DFT results

Crystal  Symmetry  System  Theory  Remark  Result
W3GeSi2  #123  -  PET-MAD-S 1.6 (machine-learned potential)  -  G_VRH 79.56 GPa; Young's modulus E in the Hill approximation 214.2 GPa; elastic stiffness c11 279.9 GPa; elastic stiffness c12 195.3 GPa; elastic stiffness c13 214.5 GPa; elastic stiffness c33 279.3 GPa
Sr2Ca2P2S  #139  -  LDA  -  V/N 27.4 Å^3/atom
CaZr2TeO8  Cmmm  -  SevenNet-l3i5+D3(BJ) (machine-learned potential)  without LO-TO splitting  highest Γ-point phonon frequency 778 1/cm
LiPbN  P63mc  -  r2SCAN  -  calculated density 7.372 g/cc; mean nearest-neighbour distance 2.217 angstrom; unit-cell edge length a 3.387 angstrom; cell length c 10.34 angstrom; ⟨d_NN⟩ (Pb site, 3-fold coordination) 2.346 angstrom
Ti2VIr2CuGa2  P-4m2  -  HISS  -  total magnetic moment per atom 0.26 μB per atom
Ti3Ir2NiZn3  #189  on the lattice of Ti3Ir2NiAl3  r2SCAN  -  mean nearest-neighbour distance 2.549 angstrom; ⟨d_NN⟩ (Zn site, 2-fold coordination) 2.419 angstrom
SiO2  #141  on the lattice of GeO2  PET-OMat-S (machine-learned potential)  -  frequency of the lowest Γ-point optical mode (negative values denote imaginary frequencies) 111.0 1/cm
Mo2SnP  Pmn21  on the lattice of Mo2AsP  HSE06  -  mean density of states in a window of roughly ±0.2 eV centred on E_F 0.424 states/eV per atom
CuAu-ordered GaAlN2  #115  at 5 GPa  PET-MAD-S 1.6 (machine-learned potential)  -  V/N 10.6 Å^3/atom
TaTiWMo  P4mm  -  LDA  -  V/N 15.5 Å^3/atom
KTl2InBr4  P2/m  -2.4% biaxial strain in the (100) plane, other dimensions held  PBE0  -  computed E_g^dir 2.937 eV
La2Br4ICl  #38  at 4 GPa  r2SCAN  -  unit-cell edge length a 9.121 angstrom; b-axis length 4.255 angstrom; cell length c 11.81 angstrom; calculated density 5.503 g/cc; mean nearest-neighbour distance 2.998 angstrom; shortest bond length from Cl to its first coordination sphere 2.851 angstrom
CsIrTe2  #194  -  SOGGA11  -  E_form -0.39 eV atom⁻¹
Pb4SnS3Se2  #107  -  LDA  -  frequency of the lowest Γ-point optical mode (negative values denote imaginary frequencies) 25.64 1/cm
TaCo2P2  P-3m1  -  PBEsol  -  frequency of the lowest Γ-point optical mode (negative values denote imaginary frequencies) 148.2 1/cm; phonon-induced electrical resistivity parallel to the basal plane at 300 K 23.08 μΩ·cm; phonon-limited resistivity along the c axis at 300 K 16.42 μΩ·cm; electron-phonon mass enhancement parameter λ 0.325; electron mean free path (EMFP) at 300 K 6.662 nm
Sb3GaN2As2  #38  -  HSE06  -  computed band-gap energy 0.00 eV
LaBi2  Pnma  -  r2SCAN  -  mean density of states in a window of roughly ±0.4 eV centred on E_F 0.483 states/eV per atom
B5N3As2  Imm2  -  PET-MAD-S 1.6 (machine-learned potential)  -  frequency of the lowest Γ-point optical mode (negative values denote imaginary frequencies) 189.4 1/cm
Cd2AsI  #122  -  HSE06  -  computed band-gap energy 1.46 eV
Cd2SnPbGe2P2As2  #1  +1.6% biaxial strain in the (100) plane, other dimensions held  MACE-MPA-0 (machine-learned potential)  without LO-TO splitting  highest Γ-point phonon frequency 273 1/cm
hexagonal delafossite ScCuO2  -  -2% uniaxial strain along [1-100]  r²SCAN+D3(BJ)-ATM  without LO-TO splitting  highest Γ-point phonon frequency 754 1/cm
MoP2  #12  at 12 GPa  SevenNet-l3i5 (machine-learned potential)  without LO-TO splitting  highest Γ-point phonon frequency 471 1/cm
Cd2Mg3ZnTe6  #1  -  PBEsol+D3  -  direction-averaged hole mass m_h (harmonic mean) 0.290 mₑ; energy relative to the composition-weighted average of CdZn2Te3 and CdMg2Te3 in their Cc forms 4.300 meV atom⁻¹
InCdAs2  #10  -  HSE06  -  mean density of states in a window of roughly ±0.2 eV centred on E_F 0.330 states/eV per atom; average v_F 7.905 10⁵ m/s